Computed values

r2SCAN on r2SCAN+rVV10 geometries gives a Cl atom (in Cl2HSi; bonded to Si, and to Ti of the surface; one of 2 alike) of reacted SiHCl3 (split into Cl2HSi (on O and Ti) and Cl (on Ti)) on clean anatase TiO$_{2}$(101) (coverage 0.86 per nm²) (remark: other products may be lower) a Bader atomic charge q(Cl) in the electronic ground state of -0.74 e, a Bader charge of Cl with the core hole (hole charge included) of 0.01 e and a ΔN$_{Bader}$ of the adsorbate (core-hole state minus ground state, overestimates charge transfer) of 0.16.